Simulation summary

| crystal | symmetry | method | result |
|---|---|---|---|
| CsK2MgF5 | Immm | r2SCAN + spin-orbit coupling | SOC-induced valence-band spin splitting 0.00 meV; valence-band linear Rashba/Dresselhaus spin-splitting coefficient 0.00 eV Å; conduction-band spin splitting 0.00 meV; conduction-band spin-splitting coefficient α 0.00 eV Å |
| Y8ZnC4 | C2/m | DFT (r2SCAN) | average volume per atom 21.9 Å³ per atom |
| Hf5TaC4 | C2/m | DFT (r2SCAN) | C44 15.5 GPa; C55 105 GPa; C66 132 GPa; C15 1.3 GPa; C25 3.5 GPa; C35 -1.8 GPa |
| Ta6AlSn | Pm-3 | DFT (r2SCAN) | Ta 5d contribution to N(E_F) in states per eV per Ta atom 1.58; Al 3p contribution to N(E_F) in states per eV per Al atom 0.47; Sn 5s contribution to N(E_F) in states per eV per Sn atom 0.040; Sn 5p contribution to N(E_F) in states per eV per Sn atom 0.30 |